Calculated properties

Within r²SCAN, a (0001)-oriented TlRh₂O₄ surface in R3̄m, no. 166 is found to have a work function of 4.05 eV.

a (0001)-oriented RbSc₃Th₂Se₆ surface in P3̄m1, no. 164 was studied in r²SCAN, where its work function equals 2.00 eV.